DFT results

## zinc blende GaP in F-43m, Si-for-Ga substitution next to a missing Ga atom, charge -1, spin 1/2, about C1 symmetry, nucleus: P with 3 Ga at 2.35 Å, with the most spin
r2SCAN on HSE06 geometries results
remark: the isotropic part lacks core polarization
isotropic ³¹P hyperfine coupling a: 538 MHz
axial ³¹P hyperfine coupling b (A∥ = a + 2b): 189 MHz

## bare Rh(111), F atom (in F5W; bonded to W; F-W 1.85 Å; one of 2 alike) of the adsorbed product of the step WF6 → WF5* + F*, coverage 1.01 per nm²
r2SCAN ΔSCF on r2SCAN+rVV10 geometries results
remark: not checked against measurements; the product may have lower forms
core-level F 1s binding-energy shift (relative to F bonded to W in gaseous WF6, after adding the adsorbate-free surface's work function): -3.85 eV
initial-state part of the F 1s shift (relative to F bonded to W in gaseous WF6, after adding the adsorbate-free surface's work function): -1.13 eV
final-state (screening) part of the F 1s shift (relative to F bonded to W in gaseous WF6, after adding the adsorbate-free surface's work function): -2.72 eV

## planar-constrained hexagonal h-AlN with 25% of the cations replaced by Mg and 25% by Ge, zero stress, one Al24Mg12Ge12N48 special quasirandom structure (SQS)
LDA results
remark: not checked against measurements
lattice constant a: 3.339 Å
lattice constant c: 4.233 Å

## a-HfO2-coated a-SiO2, O atom (bonded to 1 H at 0.97 Å and 3 Hf at 2.21 to 2.83 Å; bonded to the added H; 1.8 Å into the amorphous HfO2 from the interface) at an O vacancy with added H (charge +3; 0.9 Å into the amorphous HfO2 from the interface) in a stack
HSE06 ΔSCF results
remark: atoms' shifts narrowly missed their lab check; one small model of the interface; includes a wider rearrangement of the stack; atoms move off their sites; the passivant doesn't stay bonded at the defect
core-level O 1s binding-energy shift (relative to the same atom without the defect): 2.34 eV

## a parallel bilayer of GaSe-type AlS on HfS2 in AbC BccB stacking, sites lettered from the bottom, anions in capitals, strained to a common lattice
HSE06-D3(BJ) on r2SCAN+rVV10 geometries results
remark: not checked against measurements
electrostatic potential step (vacuum above minus below): 0.1 mV

## glassy Zn2SiO4, reaction Si-O + NH3 → Si-NH2 + H-O of one molecule with one Si-O bond, on average for 3 bonds taken as representative
rev-vdW-DF2 on r2SCAN+rVV10 geometries results
remark: the same calculation in r2SCAN+rVV10 missed its lab check on reaction energies; a learned potential made the glass; the search is unsure in glasses with a metal; at some sites the attacked bond doesn't fully break
reaction energy (from the free gas and the empty glass, negative if favourable): 1.25 eV

## a single Fe adatom at a close-packed step of V(110)
PBEsol results
remark: the same calculation in r2SCAN+rVV10 missed its lab check on barriers; the adatom is metastable, as it's lower once it enters or rearranges the surface; functionals disagree on its spin
hopping barrier on the upper terrace: 0.305 eV
hopping barrier along the step's foot: 0.304 eV
barrier for descending the step by a hop, from its upper edge: 1.371 eV
Ehrlich-Schwoebel barrier by a hop (descent saddle less terrace saddle): 1.122 eV
barrier for descending the step by exchange, from its upper edge: 0.176 eV
Ehrlich-Schwoebel barrier by exchange (descent saddle less terrace saddle): -0.073 eV

## Hf(NH2)2Cl2 + NH3 → Hf(NH2)3Cl + HCl (gas-phase protonolysis)
PBE0-D3(BJ)//ωB97X-D3(BJ) results
remark: the same calculation in ωB97M-V missed its lab check on transition metals' reaction enthalpies
reaction enthalpy at 298 K: 95.3 kJ/mol